First-principles data

Q: What does DFT-PBEsol give for a (001) slab of Fe₂CoNi intermetallic in Cmcm (thickness t = 4.0 Å)?
A: The calculated energy band gap is 0.00 eV.

Task: estimate the DFT-PBE result for TaVO₅ (tantalum vanadium oxide) in Pmn2₁.
Answer: calculated energy band gap 1.73 eV

Task: estimate the DFT-r2SCAN result for substitutional gold on the magnesium site (site 3 of 3) in Mg₇ZnO₈ (magnesium zinc oxide) in Cmmm (dopant: Au, 14.3%).
Answer: lattice parameter a 6.129 angstrom, length of lattice vector b 12.25 angstrom, cell length c 4.229 angstrom, average distance from the impurity site to the 6 nearest atoms 2.266 angstrom and volume change per atom 6.687 %

Task: estimate the DFT-PBEsol result for the (100) surface of WMoSi4 in C2/m (3.9 Å film).
Answer: work function Φ 4.46 eV

Task: estimate the HSE06@PBE result for a nanosheet of molybdenum sulfide selenide (MoSeS) in C2/m (thickness of 2 layers).
Answer: valence band maximum below the vacuum level 5.42 eV

Q: What does HSE06@PBE give for a nanosheet of 4H-tin disulfide in P6₃mc (thickness of 2 layers)?
A: The valence band maximum below the vacuum level is 7.28 eV.
In the lab, SnS2 (P-3m1) shows an ionisation energy of 6.44 eV (single crystal, 300 K, slight surface contamination, possible band bending, XPS).

Task: estimate the DFT-PBEsol result for a (112̄0) slab of BaTlSiH in P3m1 (thickness t = 4.5 Å).
Answer: calculated energy band gap 0.22 eV

Q: What does HSE06@PBE give for the (001) surface of moganite (SiO2) in C2/c (10.3 Å film)?
A: The calculated energy band gap is 3.88 eV.
Measurements on bulk SiO2 (phase not stated) find a band gap of 9.0 eV (indirect).

Task: estimate the MACE-MPA-0 (machine-learned potential) result for Si₇C in P4̄3m.
Answer: average volume per atom 17.3 Å³ per atom

Task: estimate the rev-vdW-DF2 result for a neutral tellurium-on-molybdenum antisite in WMoTe₄ (tungsten molybdenum telluride) in P6̄m2 (24-atom supercell, elemental reference states).
Answer: ΔEf 3.27 eV

Q: What does DFT-PBEsol give for the (110) surface of WMo2 in I4/mmm (11.1 Å film)?
A: The average DOS within approximately ±0.2 eV of the Fermi level is 0.756 states/eV per atom.

Q: What does rev-vdW-DF2 give for Sb₃GaSe₃STe₂ in Cm?
A: The average volume per atom is 27.5 Å³ per atom.

Task: estimate the PW91 result for K₂Na₂PCl in Pmn2₁.
Answer: average volume per atom 29.5 Å³ per atom

Q: What does DFT-r2SCAN give for YLuNi₂Sb₂ (yttrium lutetium nickel antimonide) in P4̄m2?
A: The hole eff. mass (directional harmonic avg.) is 0.218 mₑ, the highest zone-center phonon frequency of the computed cell is 211.8 cm^-1 and the mixing enthalpy with respect to F4̄3m LuNiSb and F4̄3m YNiSb is 3.24 meV/atom.

Task: estimate the DFT-PBEsol result for beta-quartz germanium dioxide (remark: doubtful: it includes the strain energy of another functional's geometry).
Answer: E_f -1.60 eV/atom
In the lab, GeO2 (phase not stated) shows a formation enthalpy of -580 kJ/mol (298 K).

Q: What does DFT-PBEsol give for a neutral oxygen monovacancy (next to 3 Al) in GaAlO₃ (gallium aluminum oxide) in Cm (supercell of 30 atoms)?
A: The average displacement of first-nearest-neighbor atoms away from the defect site is -0.019 angstrom and the displacement d_max of the most displaced host atom is 0.191 angstrom.